Calculations on KYGe4 in R-3m, rhombohedral with PBEsol yield a resistivity ρ at 300 K of 48.5 micro-ohm cm.
With PBEsol, we obtain for CaMg2Pt2 in P4/mmm, tetragonal a resistivity ρ at 300 K of 7.5 micro-ohm cm.